DFT results

According to hybrid DFT (HSE06), N incorporated on the O sublattice neighboring Zn incorporated on the Al sublattice (NO–ZnAl) in corundum (Al2O3) (charge -1, spin 1/2, about C1 symmetry, nucleus: Al with 5 O at 1.87 to 1.98 Å and 1 N at 1.88 Å, 1.88 Å from the atom with the most spin) (remark: the isotropic part lacks core polarization) has a smallest-magnitude principal component of A(²⁷Al) of -24.6 MHz, an intermediate-magnitude principal component of A(²⁷Al) of -28.3 MHz and a principal ²⁷Al hyperfine coupling of largest magnitude of -28.8 MHz.
According to hybrid DFT (HSE06), Cr incorporated on the Al sublattice (CrAl) in 2H-AlN (charge -2, spin 5/2, about C3v symmetry, nucleus: Al with 4 N at 1.82 to 1.91 Å, 3.16 Å from the atom with the most spin, mean of 3 alike) (remark: the isotropic part lacks core polarization) has a smallest-magnitude principal component of A(²⁷Al) of 2.36 MHz, an intermediate-magnitude principal component of A(²⁷Al) of 2.75 MHz and a principal ²⁷Al hyperfine coupling of largest magnitude of 4.10 MHz.